DFT results

Q: What does PBEsol on r2SCAN geometries give for Rh migration by the vacancy mechanism in WC (P-6m2) (on C's site, paired with a vacancy of C) (remark: not checked against measurements; an upper bound; activation energies built on it missed their lab check)?
A: The migration barrier within the (001) plane is 3.67 eV, the upper bound on the 3D migration barrier is 5.15 eV and the maximum saddle-point energy of the dopant-moving jumps, with the lowest dopant–vacancy pair as zero is 1.18 eV.

Task: estimate the optB86b-vdW on r2SCAN geometries result for La diffusing by the vacancy mechanism in molybdenum (Im-3m) (on Mo's site, paired with a vacancy of Mo) (remark: not checked against measurements).
Answer: 3D migration barrier 2.18 eV, maximum saddle-point energy of the dopant-moving jumps, with the lowest dopant–vacancy pair as zero 2.18 eV and binding energy of the solute–vacancy pair (positive values mean binding) 1.33 eV